Simulation summary

ωB97M-V/SMD//B3LYP-D4 predicts that the aqueous cleavage of the In-O bond of In(OH)2(H2O)-OZn(OH)(H2O)2 (a cluster model of an oxide of In, Ga, Zn or Sn, such as IGZO or ITO) by HCl (pathway with the new ligand coordinating to the metal first, 3 additional explicit waters, preformed etchant complex at 1 mol/L) (remark: this method missed its lab check; the metal has fewer neighbors than in many solids, so may react far more easily than its film; the metal may hold too few waters; ωB97M-V's barriers on metals are below measured ones; forms with a further bridge, which can be much lower, were left out) has a gas-phase electronic energy component of the Gibbs free energy of activation at 25 °C of 33.7 kJ/mol, a continuum solvation correction ΔΔG_solv to the free-energy barrier at 25 °C of 2.2 kJ/mol, a ZPE contribution to ΔG‡ at 25 °C of -2.7 kJ/mol, a thermal contribution to the activation enthalpy (excluding zero-point energy) at 25 °C of 0.6 kJ/mol and a -TΔS term in the Gibbs free energy barrier at 25 °C of -3.9 kJ/mol.
ωB97M-V/SMD//B3LYP-D4 gives Si–Si bond breaking by F⁻ attack on SiH₂(OH)-Si(SiH₃)₃ in water (cluster model for Si) (1 M etchant, 3 more waters treated explicitly, associative channel) (remark: this method missed its lab check; B3LYP-D4 and ωB97M-V disagree, so the saddle may be misplaced) a gas-phase electronic energy component of the Gibbs free energy of activation at 25 °C of -86.4 kJ/mol, a continuum solvation correction ΔΔG_solv to the free-energy barrier at 25 °C of 82.4 kJ/mol, a ZPE contribution to ΔG‡ at 25 °C of 0.2 kJ/mol, a thermal contribution to the activation enthalpy (excluding zero-point energy) at 25 °C of 5.9 kJ/mol and a -TΔS term in the Gibbs free energy barrier at 25 °C of 40.9 kJ/mol.
ωB97M-V/SMD//B3LYP-D4 predicts that HF₂⁻-mediated Si–O bond breaking with NH₄⁺ participation in the SiO₂ model compound Si(OH)₂F-OSiH₃ in water (3 extra explicit H2O, [preassociated etchant] = 1 M, associative mechanism) (remark: this method missed its lab check) has a gas-phase electronic energy component of the Gibbs free energy of activation at 25 °C of -28.5 kJ/mol, a continuum solvation correction ΔΔG_solv to the free-energy barrier at 25 °C of -4.8 kJ/mol, a ZPE contribution to ΔG‡ at 25 °C of 16.6 kJ/mol, a thermal contribution to the activation enthalpy (excluding zero-point energy) at 25 °C of -4.1 kJ/mol and a -TΔS term in the Gibbs free energy barrier at 25 °C of 61.9 kJ/mol.
ωB97M-V/SMD//B3LYP-D4 predicts that the aqueous cleavage of the Si-N bond of Si(NH2)3-NHSi(OH)3 (a cluster model of silicon nitride) by OH⁻ (3 further explicit waters, etchant at 1 mol/L, associative path) (remark: this method missed its lab check; ωB97M-V's Si-N barriers are far below those from measured etch rates) has a gas-phase electronic energy component of the Gibbs free energy of activation at 25 °C of 72.5 kJ/mol, a continuum solvation correction ΔΔG_solv to the free-energy barrier at 25 °C of -16.8 kJ/mol, a ZPE contribution to ΔG‡ at 25 °C of -6.0 kJ/mol, a thermal contribution to the activation enthalpy (excluding zero-point energy) at 25 °C of -3.7 kJ/mol and a -TΔS term in the Gibbs free energy barrier at 25 °C of 7.7 kJ/mol.
ωB97M-V/SMD//B3LYP-D4 gives Si–O bond cleavage at SiF₂-O in the SiF₂O(SiH₂O)₂ ring (a cluster model of strained SiO₂) by H₃PO₄ in aqueous solution (1 M etchant, 3 more waters treated explicitly, associative channel) (remark: this method missed its lab check) a gas-phase electronic energy component of the Gibbs free energy of activation at 25 °C of -96.8 kJ/mol, a continuum solvation correction ΔΔG_solv to the free-energy barrier at 25 °C of 78.7 kJ/mol, a ZPE contribution to ΔG‡ at 25 °C of 6.8 kJ/mol, a thermal contribution to the activation enthalpy (excluding zero-point energy) at 25 °C of -2.1 kJ/mol and a -TΔS term in the Gibbs free energy barrier at 25 °C of 61.2 kJ/mol.
ωB97M-V/SMD//B3LYP-D4 predicts that aqueous-phase oxidation of the germanium–hydrogen bond of Ge(GeH₃)₃-H, a cluster representing germanium, by peroxyacetic acid (one-step oxidation pathway at c_etchant = 1 M, model with 3 additional explicit H₂O) (remark: this method missed its lab check; B3LYP-D4 and ωB97M-V disagree, so the saddle may be misplaced; probably too high, as this functional overestimates saddles with a long O-O bond; ωB97M-V's barriers for Ge and SiGe are far above those from measured etch rates) has a gas-phase electronic energy component of the Gibbs free energy of activation at 25 °C of 92.2 kJ/mol, a continuum solvation correction ΔΔG_solv to the free-energy barrier at 25 °C of -21.5 kJ/mol, a ZPE contribution to ΔG‡ at 25 °C of -3.4 kJ/mol, a thermal contribution to the activation enthalpy (excluding zero-point energy) at 25 °C of 2.9 kJ/mol and a -TΔS term in the Gibbs free energy barrier at 25 °C of 47.6 kJ/mol.
ωB97M-V/SMD//B3LYP-D4 predicts that the breaking of the B-O bond of [BF(OH)₂-OH]⁻ with HF as the aqueous etchant (1 M etchant, +3 explicit H2O, dissociative route) (remark: this method missed its lab check) has a gas-phase electronic energy component of the Gibbs free energy of activation at 25 °C of 57.7 kJ/mol, a continuum solvation correction ΔΔG_solv to the free-energy barrier at 25 °C of -35.1 kJ/mol, a ZPE contribution to ΔG‡ at 25 °C of -0.4 kJ/mol, a thermal contribution to the activation enthalpy (excluding zero-point energy) at 25 °C of -3.4 kJ/mol and a -TΔS term in the Gibbs free energy barrier at 25 °C of 13.0 kJ/mol.
ωB97M-V/SMD//B3LYP-D4 gives the aqueous cleavage of the Si-Si bond of Si(OH)-Si at a corner of a ten-atom cage cut from silicon and capped with H, as on a (111) face (a cluster model of silicon) by water (neat H₂O, associative path, 3 added explicit H₂O) (remark: this method missed its lab check) a gas-phase electronic energy component of the Gibbs free energy of activation at 25 °C of 82.4 kJ/mol, a continuum solvation correction ΔΔG_solv to the free-energy barrier at 25 °C of -27.2 kJ/mol, a ZPE contribution to ΔG‡ at 25 °C of 0.9 kJ/mol, a thermal contribution to the activation enthalpy (excluding zero-point energy) at 25 °C of -0.7 kJ/mol and a -TΔS term in the Gibbs free energy barrier at 25 °C of 47.0 kJ/mol.
ωB97M-V/SMD//B3LYP-D4 gives the wet-etch step in which aqueous OH⁻ breaks the Si-Ge bond of the SiGe cluster model Si(GeH₃)₂F-GeH₃ (1 M etchant, 3 more waters treated explicitly, associative channel) (remark: this method missed its lab check; ωB97M-V's barriers for Ge and SiGe are far above those from measured etch rates) a gas-phase electronic energy component of the Gibbs free energy of activation at 25 °C of -96.6 kJ/mol, a continuum solvation correction ΔΔG_solv to the free-energy barrier at 25 °C of 67.8 kJ/mol, a ZPE contribution to ΔG‡ at 25 °C of 2.9 kJ/mol, a thermal contribution to the activation enthalpy (excluding zero-point energy) at 25 °C of -2.7 kJ/mol and a -TΔS term in the Gibbs free energy barrier at 25 °C of 61.3 kJ/mol.
ωB97M-V/SMD//B3LYP-D4 predicts that the aqueous cleavage of the Si-N bond of Si(OH)3-N(SiH3)2 (a cluster model of silicon nitride) by F⁻ with NH4⁺ (3 further explicit waters, etchant at 1 mol/L, its parts already together, associative path) (remark: this method missed its lab check; ωB97M-V's Si-N barriers are far below those from measured etch rates) has a gas-phase electronic energy component of the Gibbs free energy of activation at 25 °C of -77.6 kJ/mol, a continuum solvation correction ΔΔG_solv to the free-energy barrier at 25 °C of 69.7 kJ/mol, a ZPE contribution to ΔG‡ at 25 °C of 4.5 kJ/mol, a thermal contribution to the activation enthalpy (excluding zero-point energy) at 25 °C of -3.8 kJ/mol and a -TΔS term in the Gibbs free energy barrier at 25 °C of 63.9 kJ/mol.
ωB97M-V/SMD//B3LYP-D4 predicts that H₃O⁺-assisted Si–O bond cleavage by H₃PO₄ in the low-k organosilicate cluster model Si(OSiH₃)₂(CH₃)-OSiH₃ in aqueous solution (3 extra explicit H2O, [preassociated etchant] = 1 M, direct route, no adduct) (remark: this method missed its lab check) has a gas-phase electronic energy component of the Gibbs free energy of activation at 25 °C of 0.8 kJ/mol, a continuum solvation correction ΔΔG_solv to the free-energy barrier at 25 °C of 11.7 kJ/mol, a ZPE contribution to ΔG‡ at 25 °C of -1.7 kJ/mol, a thermal contribution to the activation enthalpy (excluding zero-point energy) at 25 °C of -0.5 kJ/mol and a -TΔS term in the Gibbs free energy barrier at 25 °C of 60.6 kJ/mol.
ωB97M-V/SMD//B3LYP-D4 gives Si–O bond scission in Si(CH₃)(OH)₂-OSi(OH)₃, a molecular model of low-k organosilicate glass, via acidic hydrolysis with H₃O⁺ in water (1 M etchant, 3 more waters treated explicitly, associative channel) (remark: this method missed its lab check; probably too high, as the hydronium must stay beside the bond) a gas-phase electronic energy component of the Gibbs free energy of activation at 25 °C of 19.0 kJ/mol, a continuum solvation correction ΔΔG_solv to the free-energy barrier at 25 °C of 4.6 kJ/mol, a ZPE contribution to ΔG‡ at 25 °C of 14.1 kJ/mol, a thermal contribution to the activation enthalpy (excluding zero-point energy) at 25 °C of -4.7 kJ/mol and a -TΔS term in the Gibbs free energy barrier at 25 °C of 64.2 kJ/mol.
ωB97M-V/SMD//B3LYP-D4 predicts that the aqueous oxidation of the Si-H bond of Si(OSiH3)3-H (a cluster model of silicon's native oxide) by H2O2 with HF (nonconcerted oxidation, 3 additional explicit H₂O, 1 M preformed etchant complex) (remark: this method missed its lab check) has a gas-phase electronic energy component of the Gibbs free energy of activation at 25 °C of 55.1 kJ/mol, a continuum solvation correction ΔΔG_solv to the free-energy barrier at 25 °C of 17.3 kJ/mol, a ZPE contribution to ΔG‡ at 25 °C of -3.0 kJ/mol, a thermal contribution to the activation enthalpy (excluding zero-point energy) at 25 °C of -3.4 kJ/mol and a -TΔS term in the Gibbs free energy barrier at 25 °C of 63.6 kJ/mol.
ωB97M-V/SMD//B3LYP-D4 gives the aqueous cleavage of the Si-Si bond of SiH2(OH)-SiH2CH3 (a cluster model of carbon-doped silicon) by HF2⁻ (1 M etchant, 3 more waters treated explicitly, associative channel) (remark: this method missed its lab check) a gas-phase electronic energy component of the Gibbs free energy of activation at 25 °C of -52.3 kJ/mol, a continuum solvation correction ΔΔG_solv to the free-energy barrier at 25 °C of 80.0 kJ/mol, a ZPE contribution to ΔG‡ at 25 °C of 7.0 kJ/mol, a thermal contribution to the activation enthalpy (excluding zero-point energy) at 25 °C of -2.4 kJ/mol and a -TΔS term in the Gibbs free energy barrier at 25 °C of 57.1 kJ/mol.
ωB97M-V/SMD//B3LYP-D4 predicts that the aqueous cleavage of the Si-H bond of Si-H on the dimer of a nine-atom cage cut from Si(100) and capped with H (a cluster model of silicon) by HF (reactants plus 3 explicit H2O, etchant conc. 1 M, direct non-adduct route) (remark: this method missed its lab check) has a gas-phase electronic energy component of the Gibbs free energy of activation at 25 °C of 98.7 kJ/mol, a continuum solvation correction ΔΔG_solv to the free-energy barrier at 25 °C of -15.6 kJ/mol, a ZPE contribution to ΔG‡ at 25 °C of -8.7 kJ/mol, a thermal contribution to the activation enthalpy (excluding zero-point energy) at 25 °C of 3.6 kJ/mol and a -TΔS term in the Gibbs free energy barrier at 25 °C of 44.2 kJ/mol.
ωB97M-V/SMD//B3LYP-D4 gives the aqueous reaction of HF with Si(NH₂)₂F–NHSiH₃ (a molecular model of silicon nitride) to cleave the Si–N linkage (1 M etchant, 2 more waters treated explicitly, associative channel) (remark: this method missed its lab check; probably overstates the barrier, as another protonated group would leave first; ωB97M-V's Si-N barriers are far below those from measured etch rates) a gas-phase electronic energy component of the Gibbs free energy of activation at 25 °C of 56.5 kJ/mol, a continuum solvation correction ΔΔG_solv to the free-energy barrier at 25 °C of 7.1 kJ/mol, a ZPE contribution to ΔG‡ at 25 °C of -8.4 kJ/mol, a thermal contribution to the activation enthalpy (excluding zero-point energy) at 25 °C of -4.2 kJ/mol and a -TΔS term in the Gibbs free energy barrier at 25 °C of 9.1 kJ/mol.
ωB97M-V/SMD//B3LYP-D4 predicts that the HF-assisted hydrolysis of the Si–Si bond in the silicon cluster model Si(SiH₃)₂(OH)-SiH₃ in aqueous solution (1 M etchant, 3 more waters treated explicitly, associative channel) (remark: this method missed its lab check) has a gas-phase electronic energy component of the Gibbs free energy of activation at 25 °C of 125.6 kJ/mol, a continuum solvation correction ΔΔG_solv to the free-energy barrier at 25 °C of -59.4 kJ/mol, a ZPE contribution to ΔG‡ at 25 °C of 3.4 kJ/mol, a thermal contribution to the activation enthalpy (excluding zero-point energy) at 25 °C of -3.0 kJ/mol and a -TΔS term in the Gibbs free energy barrier at 25 °C of 59.0 kJ/mol.
ωB97M-V/SMD//B3LYP-D4 gives the aqueous cleavage of the Hf-O bond of Hf(OH)3-OY(OH)2(H2O) (a cluster model of doped or mixed HfO2) by OH⁻ (1 M etchant, +3 explicit H2O, hydrolytic cleavage) (remark: this method missed its lab check; the metal has fewer neighbors than in many solids, so may react far more easily than its film; the metal may hold too few waters; ωB97M-V's barriers on metals are below measured ones; forms with a further bridge, which can be much lower, were left out) a gas-phase electronic energy component of the Gibbs free energy of activation at 25 °C of 84.2 kJ/mol, a continuum solvation correction ΔΔG_solv to the free-energy barrier at 25 °C of -29.2 kJ/mol, a ZPE contribution to ΔG‡ at 25 °C of 3.6 kJ/mol, a thermal contribution to the activation enthalpy (excluding zero-point energy) at 25 °C of -4.4 kJ/mol and a -TΔS term in the Gibbs free energy barrier at 25 °C of 9.3 kJ/mol.
ωB97M-V/SMD//B3LYP-D4 predicts that the aqueous oxidation of the Si-Si bond of Si(OH)F2-SiH3 (a cluster model of silicon) by peracetic acid (3 further explicit waters, etchant at 1 mol/L, multistep oxidation) (remark: this method missed its lab check) has a gas-phase electronic energy component of the Gibbs free energy of activation at 25 °C of 52.8 kJ/mol, a continuum solvation correction ΔΔG_solv to the free-energy barrier at 25 °C of -58.5 kJ/mol, a ZPE contribution to ΔG‡ at 25 °C of 4.7 kJ/mol, a thermal contribution to the activation enthalpy (excluding zero-point energy) at 25 °C of -1.5 kJ/mol and a -TΔS term in the Gibbs free energy barrier at 25 °C of 57.3 kJ/mol.
ωB97M-V/SMD//B3LYP-D4 gives Si–F bond scission via acid hydrolysis with H₃O⁺(aq) in the post-halogen-etch silicon model cluster SiH(SiH₃)₂–F (1 M etchant, 3 more waters treated explicitly, associative channel) (remark: this method missed its lab check; probably too high, as the hydronium must stay beside the bond) a gas-phase electronic energy component of the Gibbs free energy of activation at 25 °C of 26.1 kJ/mol, a continuum solvation correction ΔΔG_solv to the free-energy barrier at 25 °C of -1.7 kJ/mol, a ZPE contribution to ΔG‡ at 25 °C of 5.0 kJ/mol, a thermal contribution to the activation enthalpy (excluding zero-point energy) at 25 °C of -4.7 kJ/mol and a -TΔS term in the Gibbs free energy barrier at 25 °C of 62.4 kJ/mol.
ωB97M-V/SMD//B3LYP-D4 gives the aqueous cleavage of the Zn-O bond of Zn(OH)(H2O)2-OSn(OH)3 (a cluster model of an oxide of In, Ga, Zn or Sn, such as IGZO or ITO) by H2O2 (keeping its O-O bond) (3 additional explicit waters, etchant concentration 1 mol/L, via initial coordination of the entering group to the metal) (remark: this method missed its lab check; the metal has fewer neighbors than in many solids, so may react far more easily than its film; the metal may hold too few waters; ωB97M-V's barriers on metals are below measured ones; forms with a further bridge, which can be much lower, were left out) a gas-phase electronic energy component of the Gibbs free energy of activation at 25 °C of 29.5 kJ/mol, a continuum solvation correction ΔΔG_solv to the free-energy barrier at 25 °C of -7.8 kJ/mol, a ZPE contribution to ΔG‡ at 25 °C of -2.7 kJ/mol, a thermal contribution to the activation enthalpy (excluding zero-point energy) at 25 °C of -1.8 kJ/mol and a -TΔS term in the Gibbs free energy barrier at 25 °C of 4.5 kJ/mol.
ωB97M-V/SMD//B3LYP-D4 predicts that Si–Si bond cleavage by water in the Si cluster model SiF₃-SiH₃ in the aqueous phase (neat H₂O, associative path, 3 added explicit H₂O) (remark: this method missed its lab check) has a gas-phase electronic energy component of the Gibbs free energy of activation at 25 °C of 133.6 kJ/mol, a continuum solvation correction ΔΔG_solv to the free-energy barrier at 25 °C of -77.2 kJ/mol, a ZPE contribution to ΔG‡ at 25 °C of -0.7 kJ/mol, a thermal contribution to the activation enthalpy (excluding zero-point energy) at 25 °C of -1.0 kJ/mol and a -TΔS term in the Gibbs free energy barrier at 25 °C of 44.6 kJ/mol.
ωB97M-V/SMD//B3LYP-D4 predicts that the aqueous cleavage of the Ge-Ge bond of Ge(GeH3)(OH)2-GeH3 (a cluster model of germanium) by HF with H3O⁺ (3 extra explicit H2O, [preassociated etchant] = 1 M, associative mechanism) (remark: this method missed its lab check; ωB97M-V's barriers for Ge and SiGe are far above those from measured etch rates) has a gas-phase electronic energy component of the Gibbs free energy of activation at 25 °C of 226.6 kJ/mol, a continuum solvation correction ΔΔG_solv to the free-energy barrier at 25 °C of -87.6 kJ/mol, a ZPE contribution to ΔG‡ at 25 °C of 0.3 kJ/mol, a thermal contribution to the activation enthalpy (excluding zero-point energy) at 25 °C of -6.7 kJ/mol and a -TΔS term in the Gibbs free energy barrier at 25 °C of 12.3 kJ/mol.
ωB97M-V/SMD//B3LYP-D4 gives the hydrolytic cleavage of the Si–O bond in aqueous Si(CH₃)₃-OCH₂CH₃ (microsolvated by 3 additional waters, in pure water, direct adduct-free channel) (remark: this method missed its lab check) a gas-phase electronic energy component of the Gibbs free energy of activation at 25 °C of 112.4 kJ/mol, a continuum solvation correction ΔΔG_solv to the free-energy barrier at 25 °C of -13.3 kJ/mol, a ZPE contribution to ΔG‡ at 25 °C of -2.1 kJ/mol, a thermal contribution to the activation enthalpy (excluding zero-point energy) at 25 °C of -3.1 kJ/mol and a -TΔS term in the Gibbs free energy barrier at 25 °C of 50.8 kJ/mol.